At the ωB97M(2)//PBE0-D3(BJ) level, the gas-phase reaction SiMe3(OMe) + HF → SiMe3F + MeOH (remark: not checked against measurements) shows a molar enthalpy of reaction, Δ_rH_m, at 298 K of -44.9 kJ/mol.